Simulation summary

With r2SCAN+rVV10, we obtain for an M-phase (P21/c) Hf0.5Zr0.5O2 (001) film with 6 layers of metal ions and vacuum on both sides (planes alternating Hf and Zr, 2×1 in-plane supercell, unpassivated, 2 La substituting Hf plus 1 O vacancy per 53 Å² surface cell, dopants in the top cation layer at the lower-vacuum-level face of the undoped film) (remark: this method missed its lab check; includes a lasting rearrangement of the host) a segregation energy E_seg relative to the centre of the film (negative if favourable) of -1.304 eV per La. With r2SCAN on r2SCAN+rVV10 geometries, we obtain for an unsupported 6-cation-layer ZrO2 (001) slab cleaved from the antipolar Pbca phase (hkl with respect to a = 10.1 Å, b = 5.3 Å, c = 5.1 Å, bare surfaces, 1 La on Zr sites and 1 interstitial H per 53 Å² supercell, dopants in the first cation layer) (remark: the same calculation in r2SCAN+rVV10 missed its lab check; includes a lasting rearrangement of the host; includes a rearrangement of a face with the dopants in the middle) a segregation energy E_seg relative to the centre of the film (negative if favourable) of -2.544 eV per La. Calculations on an M-phase (P21/c) HfO2 (-111) film with 6 layers of metal ions and vacuum on both sides (each face with 2 H2O taken up, 2 La-for-Hf substitution plus 1 O vacancy per 44 Å² cell, subsurface dopants in the second cation layer) with r2SCAN+rVV10 (remark: this method missed its lab check) yield a segregation energy E_seg relative to the centre of the film (negative if favourable) of -0.146 eV per La.